With r2SCAN meta-GGA, we obtain for a neutral Te vacancy in SnGeSeTe (space group Pm) (32-atom cell, from the pure elements) (remark: doubtful: it includes the strain energy of another functional's geometry) a formation energy of 1.56 eV.